First-principles data

In4GaBi5 (space group R3m) by PET-MAD-S 1.6 (machine-learned potential) (remark: without LO-TO splitting) => highest optical phonon frequency at Γ 172 1/cm
Ti2Ta2Co2C (space group I-4m2) by DFT (PBE) => average volume per atom 13.5 Å³/atom
ordered Cd0.75Hg0.25Te (space group P-43m, No. 215), at a pressure of 4 GPa by SCAN => calculated E_g 0.64 eV [measured: Cd0.75Hg0.25Te (alloy, F-43m): optical gap = 1.03 eV (film, electrodeposited, annealed at 300 C, optical absorption)]
TaTiC2 (space group P4/mmm, No. 123) by PET-OMat-S (machine-learned potential) => arithmetic mean of the Voigt and Reuss shear moduli 187.1 GPa, E_Hill 459.3 GPa, elastic modulus C11 524.1 GPa, elastic modulus C12 192.9 GPa, elastic modulus C13 123.5 GPa, elastic modulus C33 601.1 GPa
Y2GeSiO7 (space group Cm, No. 8), +1.5% uniaxial strain parallel to [001] by HSE06@PBE => calculated E_g 6.32 eV
GeSi3O8 (space group C2/m), +2% biaxial strain in the (010) plane by DFT (PBE) => average volume per atom 8.7 Å³/atom
Ta3VO10 (space group Pm, No. 6), biaxial ε_∥ = -0.75%, (100) plane by DFT (PBEsol) => lowest Γ-point phonon frequency excluding acoustic modes (imaginary reported as negative) -103.3 1/cm
ScInN2 (space group P4/mmm) by DFT (PBEsol) => arithmetic mean of the Voigt and Reuss shear moduli 120.9 GPa, E_Hill 300.5 GPa, elastic modulus C11 382.5 GPa, elastic modulus C12 82.72 GPa, elastic modulus C13 127.6 GPa
ordered Sn0.375Si0.625 (space group Pm, No. 6) by PET-OMat-S (machine-learned potential) => arithmetic mean of the Voigt and Reuss shear moduli 31.12 GPa, E_Hill 79.18 GPa
MgZn2O3 (space group Cm, No. 8), +1.6% uniaxial strain parallel to [100] by DFT (PBE) => average volume per atom 12.4 Å³/atom
ordered PbS0.25Se0.75 (space group Imma, No. 74) by DFT-LDA => average volume per atom 26.3 Å³/atom
Nb2CN (space group Imma, No. 74) by DFT (PBEsol) (remark: doubtful) => total energy with respect to the R-3m-ordered phase 13.17 meV per atom